First-principles data

1. an O vacancy near the interface of amorphous SiO2 on amorphous InGaZnO4 (model 2), 5.4 Å into the amorphous SiO2 from interface 1, total charge 0, reaction: Si-Si + HCl → Si-Cl + H-Si: r²SCAN (remark: one path at one site in one model; may include a change elsewhere in the stack; not checked against measurements) E_IS − E(site⁰) − E(HCl, gas) -0.17 eV, transition-state energy, E_TS, with the bare neutral site and HCl in the gas phase as the energy zero 1.49 eV, FS energy referenced to the separated reactants, neutral site and gas-phase HCl 0.10 eV
2. the reaction Si2H6* → SiH3SiH2* + H* on Si-terminated C54-TiSi2(111) precovered with 8.8 Br per nm², 1.36 nm² cell: RPBE//rev-vdW-DF2 (remark: the layer has a lower arrangement that the search missed; the surface itself rearranges; the search may have missed a lower arrangement of the layer; may include a further rebuilding of the surface; the layer is metastable) apparent activation energy relative to the gas-phase reactant 2.30 eV
3. OH-terminated amorphous SiO₂ (4.1 OH nm⁻²), H2 adsorbed on a full inhibitor layer of benzotriazole (bound by benzotriazole + OH* → C6H4N3* + H2O; 2.1 per nm²), 1.45 nm² cell, gas at 10 Pa: transition-state theory on r²SCAN+rVV10 (remark: this method missed its lab check on layers' densities and losses; one patch of a glass that a learned potential made; the slab has a lower form) log10(equilibrium coverage) of the molecularly adsorbed species at 250 °C, as a fraction of sites and with reactions neglected -7.1
4. adsorbate-free Si(100) with buckled Si-Si dimers in a p(2×2) arrangement, surface Si atom (bonded to 3 Si, and to Cl of the adsorbate; 0.3 Å below the adsorbate-free surface's top heavy atom; one of 4 alike) beside reacted SnCl4 (split into Cl2Sn (on Si) and 2 × Cl (on Si)), coverage 0.85 per nm²: r²SCAN on r²SCAN+rVV10 geometries (remark: other products may be lower) net Bader charge of the silicon atom in the ground state 0.60 e, final-state Bader charge of Si, including the core-hole charge -0.52 e, initial-state Si 2p3/2 CLS range over like atoms (max − min) 0.21 eV
5. bare (110) face of molybdenum, reaction Hf(OtBu)4 → C16H35HfO4* + H* (by C-H scission; Hf(OtBu)4 = tetrakis(tert-butoxo)hafnium), 1.54 nm² cell: optB88-vdW//r²SCAN+rVV10 (remark: not checked against measurements) reaction energy to the adsorbed products, relative to the separated reactants -3.03 eV
6. bare (110) face of tungsten, reaction Zr(NMe2)4 → Zr(NMe2)3* + NMe2* (Zr(NMe2)4 = tetrakis(dimethylamido)zirconium) at a full inhibitor layer of acetic acid (bound by AcOH → C2H3O2* + ½ H2; 7.4 per nm²), less one molecule per cell,, 1.48 nm² cell, gas at 10 Pa: transition-state theory on optB88-vdW//r²SCAN+rVV10 (remark: not checked against measurements; a higher saddle may lie on the way; from a constrained structure, not a true saddle; the inhibitors move aside, over an unknown barrier; with estimated vibrations) log10 of the forward rate constant from the adsorbed state (s⁻¹) at 250 °C -21.8
7. the gas-phase dissociative ionization e⁻ + V(NH2)3 → V(NH2)2⁺ + NH2 + 2 e⁻: PBE0-D3(BJ)//ωB97X-D3(BJ) (remark: not checked against measurements) thermochemical reaction threshold ΔE(0 K) 10.25 eV
8. O vacancy near the interface of SiO₂ on Si₀.₇₅Ge₀.₂₅(110) at the in-plane lattice constant of Si, 5.5 Å into the amorphous SiO2 from interface 2, at a site bonded to 2 Si: HSE (remark: one site in one model) total spin moment in charge state +2 0.00 μ_B, shortest Si–Si internuclear distance across the vacancy with defect charge q = +2 5.02 Å
9. Σ11 [11̄0] (554)_1/(1̄1̄8)_2 asymmetric tilt boundary in an fcc Cu bicrystal: r²SCAN (remark: may depend on the cell's size) radius of the largest sphere that contains no nucleus 2.01 Å
10. free-standing (110) slab of tetragonal (P42/nmc) ZrO₂ with 6 cation layers, indexed on a 3.6 × 3.6 × 5.2 Å cell, with 2 × (O replaced by 2 F) on each face per 26 Å² cell: r²SCAN+rVV10 (remark: not checked against measurements; it may have no barrier to the lower form; only metastable) surface energy γ (mean of both faces, relative to the crystal and free HF and H2O at 0 K) -1.32 J m-2, E_form referenced to monoclinic P21/c bulk and free molecular HF and H₂O at 0 K -302.7 meV per cation, reaction energy relative to the bare film per O replaced by 2 F, consuming HF and releasing H₂O (negative if favorable) -2.855 eV, energy relative to the most stable structure found for this film 39 meV per cation, absolute electrostatic potential energy difference between the vacuum regions on either side of the slab 0.12 eV, IE shift vs. bare film (from bulk E_v, avg. of both faces) 0.15 eV
11. amorphous In-Ga-Zn oxide (In:Ga:Zn = 4:1:1), In atom (bonded to 6 O; 3.34 Å from the defect) at an O vacancy (charge +2; the missing O was bonded to 3 In and 1 Ga; nearest metals Ga at 1.6 Å, In at 2.1 Å, In at 2.5 Å, In at 2.8 Å and In at 3.3 Å): r²SCAN (remark: such values missed their lab check, which had only other elements; a learned potential made the glass) indium-115 quadrupolar coupling C_Q -81 MHz, quadrupolar asymmetry 0.31
12. polar orthorhombic (Pca21) ZrO2 with Tb on 6.25% of the cation sites and compensating vacancies on 1.56% of the O sites, stress-free, one quasi-random Zr30Tb2O63 cell, single domain, axis 1 the long one and 3 along the polarization as counted from fluorite: r²SCAN (remark: not checked against measurements) e33 -1.03 C m⁻², e31 -1.12 C m⁻², e32 -1.62 C m⁻², e15 -0.10 C m⁻², e24 0.82 C m⁻²
13. reaction CH₃C(O)OOH + Si(GeH₃)₄ → CH₃COOH + Si(GeH₃)₃(OGeH₃) in aqueous solution, undissociated molecules at 1 mol/L in pure water, no explicit solvent: ωB97M-V/C-PCM//B3LYP-D4 (remark: checked against only a few measurements) Gibbs free energy of reaction at 25 °C -398.1 kJ/mol
14. hydrogen-covered Si₀.₇₅Ge₀.₂₅ (001) surface with 2×1 periodicity, apart from the reaction site, with in-plane lattice constrained to silicon (ε = −1.0%), reaction SiH2Cl2(g) → SiH2Cl* + Cl* (dissociative adsorption; SiH2Cl goes to the Ge atom and Cl to the Si atom) at the two atoms of one dimer (bare Si and bare Ge), 2.36 nm² cell: transition-state theory on ωB97M-V//r²SCAN+rVV10 (remark: r2SCAN+rVV10 missed its lab check on barriers; a barrierless path may exist; one random arrangement of the alloy) log10 of the gas-surface reaction rate in s⁻¹ per free site at a reactant gas pressure of 1 Torr and 400 °C 2.9, log10 of the gas-surface reaction rate in s⁻¹ per free site at a reactant gas pressure of 1 Torr and 600 °C 2.6, log10 of the gas-surface reaction rate in s⁻¹ per free site at a reactant gas pressure of 1 Torr and 800 °C 2.4, log10 of the gas-surface reaction rate in s⁻¹ per free site at a reactant gas pressure of 1 Torr and 1000 °C 2.3, base-10 logarithm of the rate constant (s⁻¹) at 400 °C, with the adsorbed state as the initial state 10.1, base-10 logarithm of the rate constant (s⁻¹) at 600 °C, with the adsorbed state as the initial state 10.4
15. amorphous InGaZnO₄, O atom (bonded to 1 In, 1 Ga and 1 Zn; 3.98 Å from the defect) at an O vacancy holding one H (charge -1; as H on metal; the missing O was bonded to 2 In, 1 Ga and 1 Zn; nearest metals Zn at 1.6 Å, Ga at 2.2 Å, In at 2.4 Å, Ga at 3.1 Å and In at 3.3 Å): HSE06 on r²SCAN geometries (remark: such values missed their lab check; a learned potential made the glass; metals trap two of the electrons, and in HSE06 such forms are almost never as stable as charge +1) nuclear quadrupole coupling constant C_Q of ¹⁷O 4.44 MHz
16. Σ51 (117)[1-10] symmetric tilt grain boundary in fluorite NiSi2: r²SCAN (remark: a lower structure may exist; may depend on the cell's size) closest Ni-Ni approach 2.54 Å, minimum Ni-Si distance 2.21 Å, closest Si-Si approach 2.32 Å
17. gas-phase dissociation LaEtCl2 → LaEtCl + Cl: PBE0-D3(BJ)//ωB97X-D3(BJ) (remark: not checked against measurements) dissociation energy at 0 K 5.32 eV
18. the Ca adatom on Ca-terminated C15 Al2Ca(111), top atoms shifted to the lowest form found in the cut's own cell: r²SCAN + transition-state theory with r²SCAN vibrations (remark: this method missed its lab check on pure metals' adatoms; uses lower magnetic states in which it wasn't relaxed; this form of the face wouldn't be stable in equilibrium) log10[D_defect (cm²/s)] at T = 300 °C -5.4, log10 of the mass-transfer surface diffusivity δ_s·D_s in cm^3/s at 100 °C, stoichiometric composition -30.8, log10 of the mass-transfer surface diffusivity δ_s·D_s in cm^3/s at 300 °C, stoichiometric composition -23.0, log10 of the mass-transfer surface diffusivity δ_s·D_s in cm^3/s at 400 °C, stoichiometric composition -20.9
19. the gas-phase ion-pair formation e⁻ + SnMe(OMe)3 → Sn(OMe)3⁻ + CH3⁺ + e⁻: PBE0-D3(BJ)//ωB97X-D3(BJ) (remark: not checked against measurements) thermochemical reaction threshold ΔE(0 K) 9.77 eV
20. amorphous indium gallium zinc oxide with an atomic ratio of In:Ga:Zn = 1:4:1, Ga atom (bonded to 6 O; 3.86 Å from the defect) at interstitial H (charge -1; as a hydroxyl; nearest metals Ga at 2.4 Å, Zn at 2.5 Å, Zn at 2.5 Å, Ga at 2.8 Å and In at 3.0 Å): LAK on r²SCAN geometries (remark: such values missed their lab check; a learned potential made the glass; it may ionize in a larger cell; metals trap two of the electrons, and in HSE06 such forms are almost never as stable as charge +1) quadrupole interaction constant C_Q of the ⁷¹Ga nucleus -7.7 MHz
21. the reaction SiI3N(CH3)2* → N(CH3)2* + SiI3* on Si-terminated Mo3Si(110): r²SCAN+rVV10//rev-vdW-DF2 (remark: the same calculation in rev-vdW-DF2 missed its lab check) apparent activation energy relative to the gas-phase reactant -1.00 eV
22. substitutional Cl on the Rh site 3.3 Å below the Si-terminated (011) surface of MnP-type RhSi, axes b < a < c, Cl relaxes off the site: RPBE on rescaled rev-vdW-DF2 geometries (remark: the same calculation in rev-vdW-DF2 missed its lab check on pure metals; a whole plane shifted sideways, so it may depend on the slab's size) Cl-for-Rh substitutional energy with μ(Cl) = E(HCl, gas) − ½E(H₂, gas) and μ(Rh) = E(solid Rh) per atom 4.93 eV
23. NH on P's site in free-standing monolayer phosphorene: r²SCAN+rVV10 (remark: such values missed their lab check) donor level (+/0) above E_v -0.30 eV, donor level (+/0) below E_c 1.33 eV, absolute (+1/0) transition level (vacuum level = 0) -5.50 eV, acceptor level (0/-) above E_v 0.78 eV, acceptor level (0/-) below E_c 0.26 eV, absolute (0/-1) transition level (vacuum level = 0) -4.42 eV
24. adsorbed CH₃C(C)NH on Rh(111): rev-vdW-DF2 shortest C-Rh distance (adsorbate C, surface Rh) 1.97 Å, shortest N-Rh distance (adsorbate N, surface Rh) 2.05 Å, longest intra-adsorbate C-C bond length 1.49 Å, r(C–H) within the adsorbate 1.10 Å, r(C–N) within the adsorbate 1.32 Å, r(N–H) within the adsorbate 1.02 Å
25. SiN:H (amorphous, H content 20 at.%, model Si₄₄N₆₂H₂₆), reaction Si-H + H2S → Si-SH + H2 of one molecule with one Si-H bond, mean over 3 typical bonds: rev-vdW-DF2 on r²SCAN+rVV10 geometries (remark: barely checked against measurements; the glass is a bond-switching model; probably about 0.2 eV too low, to judge by coupled cluster on molecules) transition-state energy relative to the gas-phase molecule and pristine glass 1.96 eV
26. SiBr₄ on am-Al₂O₃ with a surface OH concentration of 7.2×10¹⁴ cm⁻², coverage 0.90 per nm², intact: r²SCAN+rVV10 (remark: one small patch, and a learned potential made the glass; the surface is metastable, as it has a lower form; at best metastable, as a reacted form is lower in r2SCAN+rVV10) slab deformation energy 0.94 eV, molecular deformation energy on adsorption 2.32 eV, interaction energy of the strained adsorbate and surface in the distortion/interaction analysis -4.23 eV, non-local dispersion part of the adsorption energy -0.46 eV, ΔE_ZPE on adsorption 0.01 eV, highest-frequency harmonic mode of the adsorbate 773 1/cm
27. adsorbate-free Ru (0001) facet, O atom (bonded to 2 H, and to Ru of the surface) of intact adsorbed H2O, coverage 0.99 per nm²: r²SCAN ΔSCF on r²SCAN+rVV10 geometries O 1s binding energy (referenced to the Fermi level, calibrated to one measured line) 533.22 eV
28. WAl5 [P6322], (10-11) surface, outer planes as cut: Al/W/Al/Al at depths of 0.0/0.3/0.6/1.0 Å: optB88-vdW//rev-vdW-DF2 (remark: not checked against measurements) surface energy γ (at mid-range chemical potentials) 1.95 J m-2
29. YNi4B [P6/mmm], r2SCAN structure: r²SCAN + spin-orbit coupling + Boltzmann transport with a constant mean free path (remark: the same calculation in r2SCAN missed its lab check; a component's sign depends on the scattering that is assumed; so anisotropic that a polycrystal's value can lie far from the mean) low-field Hall coefficient R_0 for H ∥ a at T = 295 K 0.894 ×10⁻¹⁰ m³/C, ordinary part of the weak-field Hall coefficient at 295 K for H//c (R_H < 0 if electron-like) -0.570 ×10⁻¹⁰ m³/C, orientation-averaged normal Hall coefficient at 295 K (low field, negative for n-type conduction) 0.406 ×10⁻¹⁰ m³/C
30. AlV₂C [P6₃/mmc], Ru diffusing by the vacancy mechanism, on Al's site, paired with a vacancy of Al: PBEsol on r²SCAN geometries (remark: not checked against measurements; activation energies built on it missed their lab check) migration barrier within the (001) plane 1.11 eV, maximum saddle-point energy of the dopant-moving jumps, with the lowest dopant–vacancy pair as zero 1.11 eV
31. (0001) LaF₃ surface, reaction La* + 3 F* + 3 CH4(g) → La vacancy + La(CH3)3(g) + 3 HF(g) at a top La atom (originally bonded to 9 F), 1.33 nm² cell: ωB97M-V//r²SCAN+rVV10 (remark: r2SCAN+rVV10 missed its lab check on which materials etch) overall reaction energy per removed atom 15.01 eV
32. two-atom system of uncharged Ca and Lu in free space, lowest electronic state found: scalar-relativistic r²SCAN energy separation of the two lowest-lying electronic configurations found at an internuclear distance of 0.4 Å 0.11 eV, energy separation of the two lowest-lying electronic configurations found at an internuclear distance of 0.45 Å 0.18 eV, energy separation of the two lowest-lying electronic configurations found at an internuclear distance of 0.5 Å 0.12 eV, energy separation of the two lowest-lying electronic configurations found at an internuclear distance of 0.6 Å 0.15 eV, energy separation of the two lowest-lying electronic configurations found at an internuclear distance of 0.7 Å 0.16 eV, energy separation of the two lowest-lying electronic configurations found at an internuclear distance of 0.8 Å 0.30 eV